Computed values

| formula | space group | system | method | remark | classical capture barrier from the configuration-coordinate curves (hole capture at charge 0) [eV] | Marcus capture barrier (hole capture at charge 0) [eV] |
|---|---|---|---|---|---|---|
| monoclinic HfO2 | P21/c | interstitial Au, net spin 0 μB at charge +1 and 1 μB at charge 0 | DFT-r2SCAN | one charge is never the lowest (negative U); the host also self-traps holes; such barriers missed their lab check, and real ones can be far lower | 1.26 | 0.97 |